First-principles data

PET-MAD-S 1.6 (machine-learned potential) predicts that a V_Ge^{0} center (next to 3 Ge and 1 Sn) in Ge2Sn (P-3m1, trigonal) (Sn-rich limit, 24-atom supercell) has a formation energy of 0.48 eV.
PBE gives Na2TaNbS6 (R3, rhombohedral) a density of 3.889 g/cm³, a mean distance to the nearest neighbour of 2.407 Å, a lattice constant a of 6.701 Å, a lattice constant c of 16.87 Å and a mean distance from Na to its 6 nearest neighbours of 2.922 Å.
HSE06@PBE predicts that a (11-20)-oriented InGaAlAs3 surface (P3m1, trigonal) (6.2 Å slab) has an electron affinity of 4.58 eV.
PBE predicts that Sn5CGe4 (Imm2, orthorhombic) has a density of states within about 0.4 eV of the Fermi level of 0.096 states/eV per atom.